Simulation summary

MgCd5S2Te4 in P3m1, trigonal by DFT (PBEsol) (remark: doubtful: the gap is so narrow that the bands may be inverted) => reciprocal of the direction-averaged inverse hole effective mass 0.196 m0
MgAl2Se2S2 in P-4, tetragonal by DFT (PBEsol) (remark: doubtful) => reciprocal of the direction-averaged inverse hole effective mass 1.313 m0
CSe2 in P42/mnm by LAK => reciprocal of the direction-averaged inverse hole effective mass 1.545 m0
SrCaTi2O6 in I-42m, tetragonal by r2SCAN meta-GGA (remark: doubtful) => reciprocal of the direction-averaged inverse hole effective mass 1.765 m0
In2AlP2As in Cm by DFT (PBEsol) => reciprocal of the direction-averaged inverse hole effective mass 0.167 m0
Rb2CdPbTe4 in P4/nbm, tetragonal by r2SCAN meta-GGA (remark: doubtful: the gap is so narrow that the bands may be inverted) => reciprocal of the direction-averaged inverse hole effective mass 0.849 m0
mercury(II) fluoride in P4_2/mnm, tetragonal by DFT (PBEsol) => reciprocal of the direction-averaged inverse hole effective mass 5.258 m0
yttrium oxychloride in Pmmn, orthorhombic by rev-vdW-DF2 => reciprocal of the direction-averaged inverse hole effective mass 1.805 m0